Computed values

| formula | space group | system | method | remark | γ$_{surf}$ [J/m²] |
|---|---|---|---|---|---|
| In$_{2}$AlP$_{2}$As(100) | Imm2, No. 44 | 8.3 Å film | r²SCAN | doubtful: it includes the strain energy of another functional's geometry | 0.74 |